Simulation summary

According to rev-vdW-DF2, the band of the Si-H stretch of SiH bonded to three Si (one mode per cell) at the reacting site after the step GeH4(g) → GeH3* + H* (at two bonded surface atoms (bare Si and bare Si)) on otherwise H-terminated Si(110) (slab model with a cell area of 1.3 nm²) (remark: not checked against measurements; the product may have lower forms) has an infrared intensity (per cell, field normal to the surface) of 8.6 km/mol.
At the r2SCAN+rVV10 level, the band of the antisymmetric C-H stretch of CH3 bonded to Si (4 modes per cell) at the reacting site after the step O-H* + SiMe2(NMe2)2 → O-SiMe2(NMe2)* + HNMe2 on low-cristobalite SiO₂(101) (single-silanol coverage: 4.9 nm⁻²) (slab model with a cell area of 1.6 nm²) (remark: not checked against measurements; the product may have lower forms) shows an infrared intensity (per cell, field normal to the surface) of 8.7 km/mol.
According to rev-vdW-DF2, the band of the N-H stretch of hydrogen-bonded NH2 bonded to two Si (the lower in wavenumber of 2 such; one mode per cell) at the reacting site after the step N-H* + MoCl5 → N-MoCl4* + HCl on β-Si₃N₄(0001) with surface densities of 6.0 nm⁻² for NH₂ and 6.0 nm⁻² for NH (slab model with a cell area of 1.5 nm²) (remark: not checked against measurements; the product may have lower forms) has an infrared intensity (per cell, field normal to the surface) of 14 km/mol.
According to DFT-PBEsol, the band of the rock of CH3 bonded to N (the higher in wavenumber of 2 such; 3 modes per cell) at the reacting site after the step O-H* + Hf(NEtMe)4 → O-Hf(NEtMe)3* + HNEtMe on OH/H-terminated Ge(100)-(2×1) (one of each per dimer, all OH on the same side of the dimer row) (slab model with a cell area of 1.3 nm²) (remark: not checked against measurements; the product may have lower forms; rough, from few k-points) has an infrared intensity (per cell, summed over both in-plane directions) of 260 km/mol.